Calculated properties

[DFT-r2SCAN] Nd3Cu4Ge4 in Immm, (114) surface: surface energy = 1.22 J/m²